DFT results

r2SCAN run on Ta substituting for Al at the Σ5 (310)[001] symmetric tilt grain boundary in CsCl-type NiAl, most stable site, one solute atom per 0.78 nm² finished: shortest Ta–Ni interatomic distance involving the solute = 2.47 Å, shortest Ta–Al interatomic distance involving the solute = 2.87 Å, Voronoi volume VV of solute Ta = 13.3 Å3